First-principles data

| Compound | System | Theory | Remark | NQCC C_Q for ¹⁷O [MHz] |
|---|---|---|---|---|
| melt-quenched amorphous InGaZnO4 (quench rate 270 K/ps) | O atom (bonded to 1 In, 2 Ga and 1 Zn; 3.51 Å from the defect) at interstitial H (charge +1; as a hydroxyl; nearest metals Zn at 2.4 Å, Zn at 2.5 Å, Zn at 2.6 Å, Ga at 2.6 Å and In at 2.6 Å) | LAK on r2SCAN geometries | such values missed their lab check; a learned potential made the glass | 2.03 |